| crystal | case | functional | remark | result |
|---|---|---|---|---|
| Pmc2₁ MgZnO2 with an Sb-for-Zn substitution level of 3.12% (6.6×10²⁰ cm⁻³) | ordered alloy host, neutral dopants in a periodic supercell, lattice fixed at undoped r2SCAN values, Cs site, without spin-orbit coupling | LAK on r²SCAN geometries | not checked against measurements; another form is close in energy, and other methods may prefer it | theoretical mean energy of the impurity band in the gap (above the valence band edge) 1.27 eV; theoretical bottom of the impurity band in the gap (above the valence band edge) 1.18 eV; theoretical top of the impurity band in the gap (above the valence band edge) 1.30 eV; filling of the impurity band in the gap 100 %; share on Sb of the impurity band in the gap 30 %; share on Sb's neighbors of the impurity band in the gap 56 % |
| substitutionally Si-doped MgZnO2 (Pmc21, 12.5% of Zn sites, 2.6×10²¹ cm⁻³) | ordered alloy host, neutral dopants in a periodic supercell, lattice fixed at undoped r2SCAN values, Cs site, without spin-orbit coupling | LAK on r²SCAN geometries | not checked against measurements; the host is distorted throughout the cell; the valence band edge is ill-defined | theoretical mean energy of the impurity band in the gap (above the valence band edge) 2.32 eV; theoretical bottom of the impurity band in the gap (above the valence band edge) 1.73 eV; theoretical top of the impurity band in the gap (above the valence band edge) 2.50 eV; filling of the impurity band in the gap 100 %; share on Si of the impurity band in the gap 2 %; share on Si's neighbors of the impurity band in the gap 2 % |